Computed values

Calculations on Sr12AgPt3 (R-3) with DFT-r2SCAN yield a density of states within about 0.4 eV of the Fermi level of 0.703 states/eV per atom and an energy of mixing from Sr3Pt and Sr3Ag in the R-3c structure of -4.688 meV/atom.